Computed values

Q: What does r²SCAN give for a S-on-N substitution (SN) (4-fold site) in LaTaN2O [Fmm2, no. 42] (1 in 12)?
A: The unit cell dimension a is 8.015 angstrom, the b-axis lattice constant is 8.152 angstrom, the cell length c is 8.390 angstrom, the average distance from the dopant site to its 2 nearest neighbors is 2.390 angstrom and the volumetric strain based on volume per atom is 3.597 %.

Q: What does HSE06 give for a film with its surfaces parallel to the (100) planes of ordered Ca3Ga0.5Al0.5 (about 13 Å thick ({110} on the underlying tetragonal axes))?
A: The calculated band gap is 0.0 eV.

Task: estimate the r²SCAN result for an In-on-Ta substitution (InTa) (11-fold site) in Ta5Si3 [Fmmm, no. 69] (1 in 20).
Answer: unit cell dimension a 9.277 angstrom, b-axis lattice constant 9.227 angstrom, cell length c 11.92 angstrom, average distance from the dopant site to its 11 nearest neighbors 2.917 angstrom and volumetric strain based on volume per atom 0.982 %

Q: What does HSE06 give for the (100) face of MgZr3N4 [I4/mmm, no. 139] (9.0 Å film) (remark: doubtful: it includes the strain energy of another functional's geometry)?
A: The specific surface energy is 1.4 J/m^2.

Task: estimate the r2SCAN+D3(BJ) result for a W-on-Ta substitution (WTa) (6-fold site) in ZrTa2 [P63/mmc, no. 194] (1 in 24) (remark: doubtful: it includes the strain energy of another functional's geometry).
Answer: energy of substitution -0.3 eV

Task: estimate the GAM result for Hf2RuZn [P4/mmm, no. 123].
Answer: density of states within about 0.4 eV of the Fermi energy 0.457 states/eV per atom

Q: What does PBEsol give for the (001) face of Al2V2O7 [C2/c, no. 15] (4.8 Å film)?
A: The largest single-site spin moment (m_max) is 0.771 Bohr magnetons.

Task: estimate the PBEsol result for the (001) surface of PtBi2 [Pnnm] (10.4 Å film).
Answer: E_vac − EF 4.5 eV

Q: What does r²SCAN give for the (010) surface of Sc6Sb3AsSe2 [C2/m] (5.9 Å film)?
A: The density of states within about 0.2 eV of the Fermi energy is 0.566 states/eV per atom.

Task: estimate the MACE-MPA-0+D3(BJ) (machine-learned potential) result for MgPb2I6 [C2/m, no. 12] (remark: without LO-TO splitting).
Answer: highest-frequency Γ mode without LO–TO splitting 213 cm-1

Q: What does HISS give for an atomically thin sheet of WMoSSe3 (remark: doubtful)?
A: The electron affinity (EA) is 3.9 eV.

Q: What does PBEsol give for ScRh4Ga3 [R-3m, no. 166]?
A: The lowest zone-center optical phonon frequency (negative if imaginary) is 114.4 cm-1.

Task: estimate the SevenNet-0 (machine-learned potential) result for the (010) face of YIr2B2 [Fddd, no. 70] (6.9 Å film).
Answer: specific surface energy 1.3 J/m^2

Q: What does PBEsol+D3 give for a P-on-O substitution (PO) in anticotunnite Li2O (12.5% P)?
A: The total spin magnetic moment of the cell is 1 Bohr magnetons and the largest single-site spin moment (m_max) is 0.529 Bohr magnetons.

Q: What does r2SCAN+SOC give for a neutral Sr monovacancy (VSr) in SrIr2B2 [Fddd, no. 70] (30-atom cell)?
A: The density of states within about 0.4 eV of the Fermi energy is 0.200 states/eV per atom.

Task: estimate the r²SCAN result for CdHg4SeSTe3 [Pm, no. 6].
Answer: average distance d_avg from Se to the 4 nearest atoms 2.728 angstrom and average distance d_avg from S to the 4 nearest atoms 2.635 angstrom

Q: What does MACE-MPA-0 (machine-learned potential) give for ScZr8 [I4/mmm, no. 139]?
A: The bulk elastic modulus is 78 GPa.

Task: estimate the HSE06 result for a film with its surfaces parallel to the (11-20) planes of CoNiCu3 (about 7 Å thick, with Ru for the outermost Co).
Answer: density of states within about 0.2 eV of the Fermi energy 0.269 states/eV per atom, spin polarization P close to the Fermi level 0.55 % and largest single-site spin moment (m_max) 2.204 Bohr magnetons

Q: What does LDA give for the (100) face of U2Pt2In [P42/mnm, no. 136] (11.1 Å film) (remark: doubtful: the cells may differ in a second way, such as a distortion that only some of them made, so their differences needn't come from the stated change)?
A: The net spin moment is 0.6 μB per atom.

Q: What does PBEsol give for a neutral O monovacancy (VO) (site 2 of 2) in BaSnO3 [P4/mmm, no. 123] (under -3% of biaxial strain in the (001) plane, 30-atom cell)?
A: The mean radial shift ⟨Δr⟩ of the defect's first neighbours (negative if inward) is -0.303 angstrom and the maximum host-atom displacement is 0.632 angstrom.

Q: What does HSE06+D3(BJ) give for an As-on-Se substitution (AsSe) in Hf2TiS4Se2 [P-3m1, no. 164] (1 in 8)?
A: The calculated ε(lowest unoccupied) − ε(highest occupied) is 0.000 eV.

Task: estimate the HSE06 result for the (001) face of Sc5Sb4Te [I4/m, no. 87] (5.8 Å film).
Answer: calculated band gap 0.0 eV

Task: estimate the PET-OMat-S (machine-learned potential) result for a neutral Sc monovacancy (VSc) in Sc2CoAl3 [P63/mmc, no. 194] (36-atom cell, from the pure elements).
Answer: E_form 2.4 eV

Task: estimate the SevenNet-0 (machine-learned potential) result for a Ni-on-Pt substitution (NiPt) (next to 8 Al and 2 Cu) in RhPt2CuAl8 [P422, no. 89] (1 in 4).
Answer: energy of substitution 1.0 eV